Formula & Symmetry & Case & Theory & DD-RSH-CAM depth of the anion-vacancy donor level below the CBM [eV] & Defect acceptor level above the VBM (DD-RSH-CAM) [eV] & DD-RSH-CAM depth of the defect's deepest level from the nearer band edge [eV] \\
\hline
yttrium sulfofluoride & P2$_{1}$3, cubic & vacancy on the F sublattice & the study of a defect in DD-RSH-CAM (with r2SCAN+rVV10's lattice and size correction) & 2.17 & 4.67 & 2.17 \\